First-principles data

| crystal | symmetry | theory | result |
|---|---|---|---|
| rhombohedral InN₂Pa | #160 | HSE06 | calculated direct band gap 1.68 eV; calculated band-gap energy (incl. SOC) 1.55 eV |
| monoclinic Ge₁₆Hf₁₅Y | #8 | r2SCAN | net magnetization 0.00 μB per atom |
| Dy2Se2S | Immm | r²SCAN+rVV10 | shear modulus 29 GPa; Young's modulus 74 GPa |
| tetragonal BrCsMgTe | #111 | r²SCAN+rVV10 | ρ 4.00 g/cc; energy above the convex hull of competing phases 50 meV/atom; atomization energy per atom 3.14 eV/atom |